Computed values

| Formula | Space group | Method | Result |
|---|---|---|---|
| trigonal MnPaReO6 (manganese protactinium rhenium oxide) | P-31c | r²SCAN+U shifted to the HSE06 gap | real part of the refractive index at 589 nm with the electric field perpendicular to c 1.57; nc(589 nm) 1.79 |
| triclinic Mg2Cr2O7 (magnesium chromium oxide) | P-1 | r²SCAN+U shifted to the HSE06 gap | RI at 589 nm (vibration direction 44° from a) 2.12; principal refractive index at 589 nm (axis inclined 44° to c) 2.27; principal refractive index at 589 nm (41° from b) 2.52 |
| trigonal BiInSnBr6 (bismuth indium tin bromide) | P-31c | r²SCAN+rVV10 shifted to the HSE06 gap | real part of the refractive index at 589 nm with the electric field perpendicular to c 2.50; nc(589 nm) 2.63 |
| triclinic MgNiCo5O12 (magnesium nickel cobalt oxide) | P1 | r²SCAN+U+rVV10 shifted to the HSE06 gap | n(589 nm, E ⊥ ab) 2.52; refractive index at 589 nm nearly normal to the ac plane 3.22; RI at 589 nm (vibration direction 4° from a) 3.25 |
| tetragonal BiGaAlSe4 (bismuth gallium aluminum selenide) | P4/nnc | r²SCAN shifted to the HSE06 gap + SOC | real part of the refractive index at 589 nm with the electric field perpendicular to c 3.50; nc(589 nm) 3.24 |
| monoclinic C10H8CaCuO11 | C2/c | r²SCAN+rVV10 shifted to the HSE06 gap | RI at 589 nm (vibration direction 54° from a) 1.56; nb(589 nm) 1.71; principal refractive index at 589 nm (axis inclined 15° to c) 1.77 |
| tetragonal LiAgHgI4 (lithium silver mercury iodide) | I-4 | r²SCAN+rVV10 shifted to the HSE06 gap | real part of the refractive index at 589 nm with the electric field perpendicular to c 2.30; nc(589 nm) 2.32 |
| trigonal CsZnCrCl6 (cesium zinc chromium chloride) | P312 | r²SCAN+U+rVV10 shifted to the HSE06 gap | real part of the refractive index at 589 nm with the electric field perpendicular to c 1.78; nc(589 nm) 1.76 |
| monoclinic KBeInCl4 (potassium beryllium indium chloride) | P21/m | r²SCAN+rVV10 shifted to the HSE06 gap | refractive index n for 589 nm light polarised nearly normal to the b–c plane 1.86; nb(589 nm) 1.89; principal refractive index at 589 nm (axis inclined 5° to c) 1.89 |
| monoclinic Na2BiScO4 (sodium bismuth scandium oxide) | P2/m | r²SCAN shifted to the HSE06 gap | n(589 nm, E ⊥ ab) 2.07; nb(589 nm) 2.21; index of refraction along a at a wavelength of 589 nm 2.28 |
| triclinic TlCu2HfBr8 (thallium copper hafnium bromide) | P-1 | r²SCAN+rVV10 shifted to the HSE06 gap | principal refractive index at 589 nm (23° from b) 1.51; principal refractive index at 589 nm (axis inclined 48° to c) 2.09; RI at 589 nm (vibration direction 34° from a) 2.16 |
| orthorhombic La4As2S9 | Pbcn | r²SCAN+rVV10 shifted to the HSE06 gap | index of refraction along a at a wavelength of 589 nm 2.70; nb(589 nm) 2.76; nc(589 nm) 2.70 |
| triclinic Ba10MgMn6O24F2 | P1 | r²SCAN+U shifted to the HSE06 gap | refractive index n for 589 nm light polarised nearly normal to the b–c plane 1.93; principal refractive index at 589 nm (11° from b) 1.94; principal refractive index at 589 nm (axis nearly normal to the ab plane) 1.97 |
| monoclinic Ti2VO5 (titanium vanadium oxide) | C2/c | r²SCAN+U shifted to the HSE06 gap | principal refractive index at 589 nm (6° from b) 1.81; refractive index n for 589 nm light polarised nearly normal to the b–c plane 2.52; principal refractive index at 589 nm (axis inclined 10° to c) 2.36 |
| trigonal LiTlSiF6 | P312 | r²SCAN shifted to the HSE06 gap | real part of the refractive index at 589 nm with the electric field perpendicular to c 1.52; nc(589 nm) 1.51 |
| trigonal BiTiNbO6 (bismuth titanium niobium oxide) | P-31c | r²SCAN shifted to the HSE06 gap + SOC | real part of the refractive index at 589 nm with the electric field perpendicular to c 2.57; nc(589 nm) 2.54 |
| monoclinic Rb3Pr2PmO6 (rubidium praseodymium promethium oxide) | C2/m | r²SCAN shifted to the HSE06 gap | n(589 nm, E ⊥ ab) 1.83; index of refraction along a at a wavelength of 589 nm 1.92; nb(589 nm) 1.92 |
| monoclinic Ca2P2S6 | C2/m | r²SCAN+rVV10 shifted to the HSE06 gap | n(589 nm, E ⊥ ab) 2.12; nb(589 nm) 2.31; index of refraction along a at a wavelength of 589 nm 2.31 |
| monoclinic Ba3CrTi2O9 (barium chromium titanium oxide) | C2/m | r²SCAN+U shifted to the HSE06 gap | RI at 589 nm (vibration direction 35° from a) 2.37; principal refractive index at 589 nm (axis inclined 35° to c) 2.62; nb(589 nm) 2.69 |
| rhombohedral MgNi2IrO6 (magnesium nickel iridium oxide) | R3 | r²SCAN+U shifted to the HSE06 gap | real part of the refractive index at 589 nm with the electric field perpendicular to c 2.60; nc(589 nm) 2.40 |
| rhombohedral Li3CmS3 | R-3 | r²SCAN shifted to the HSE06 gap | real part of the refractive index at 589 nm with the electric field perpendicular to c 2.22; nc(589 nm) 2.23 |
| orthorhombic VTc2O9 (vanadium technetium oxide) | Cmc21 | r²SCAN+rVV10 shifted to the HSE06 gap | index of refraction along a at a wavelength of 589 nm 4.00; nb(589 nm) 2.56; nc(589 nm) 2.32 |
| monoclinic Rb2Bi2US6 (rubidium bismuth uranium sulfide) | C2/m | r²SCAN+rVV10 shifted to the HSE06 gap | n(589 nm, E ⊥ ab) 2.24; nb(589 nm) 2.52; index of refraction along a at a wavelength of 589 nm 2.54 |
| monoclinic RbKVSe2S | C2/m | r²SCAN+rVV10 shifted to the HSE06 gap | nb(589 nm) 2.10; RI at 589 nm (vibration direction 6° from a) 2.44; principal refractive index at 589 nm (axis nearly normal to the ab plane) 2.71 |